intermetallic Hg4Cu3 (space group I4/mmm, #139) / DFT (LDA) / computed band gap: 0.0 eV
U2SbN2 (space group P-3m1) / DFT-PBEsol (remark: without LO-TO splitting) / ω_max(Γ): 421 cm^-1